Simulation summary

Task: estimate the r2SCAN+D3(BJ) result for the (110) surface of LaSO (space group Cmce) (5.4 Å film).
Answer: specific surface energy 1.13 J/m^2

Task: estimate the PET-OMat-S (machine-learned potential) result for the Sr₂CN₂Cl₂ (0 1 0) surface (space group C2/m) (film 4.2 angstroms in thickness).
Answer: specific surface energy 0.35 J/m^2

Q: What does PW91 give for the NiCoMn₂ (1 1 0) surface (space group P4/mmm) (film 6.1 angstroms in thickness) (remark: doubtful: it includes the strain energy of another functional's geometry)?
A: The specific surface energy is 2.37 J/m^2.

Q: What does DFT (PBEsol) give for the (110) surface of V2RuFe (space group P4/mmm) (4.1 Å film) (remark: doubtful)?
A: The specific surface energy is 2.62 J/m^2.

Q: What does DFT (PBEsol) give for the ThCr2Si2-type Ru₂BaAs₂ (1 0 1) surface (film 11.9 angstroms in thickness) (remark: doubtful: it includes the strain energy of another functional's geometry)?
A: The specific surface energy is 1.40 J/m^2.

Task: estimate the DFT (PBEsol) result for the w-indium(III) nitride (112̄0) surface (film 9.0 angstroms in thickness) (remark: doubtful: it includes the strain energy of another functional's geometry).
Answer: specific surface energy 1.40 J/m^2

Q: What does DFT-LDA give for the B2 AgLi (1 1 0) surface (film 11.1 angstroms in thickness) (remark: doubtful: it includes the strain energy of another functional's geometry)?
A: The specific surface energy is 0.81 J/m^2.

Task: estimate the MACE-MPA-0 (machine-learned potential) result for the AlGa₂As₃ (0 1 0) surface (space group Imm2) (film 18.3 angstroms in thickness).
Answer: specific surface energy 0.55 J/m^2

Q: What does DFT (PBE) give for the PtRu₃ (1 0 0) surface (space group Imm2) (film 5.4 angstroms in thickness) (remark: doubtful: it includes the strain energy of another functional's geometry)?
A: The specific surface energy is 2.90 J/m^2.

Q: What does DFT-LDA give for the NiPdSi (112̄0) surface (space group P3m1) (film 4.0 angstroms in thickness) (remark: doubtful: it includes the strain energy of another functional's geometry)?
A: The specific surface energy is 2.02 J/m^2.

Q: What does PET-OMAD-S (machine-learned potential) give for the (10-10) surface of TaV2Nb3N6 (space group P-62m) (13.0 Å film)?
A: The specific surface energy is 2.76 J/m^2.

Q: What does DFT-LDA give for the rock-salt lanthanum monotelluride (0 0 1) surface (space group Fm3̄m) (film 9.7 angstroms in thickness) (remark: doubtful: it includes the strain energy of another functional's geometry)?
A: The specific surface energy is 0.55 J/m^2.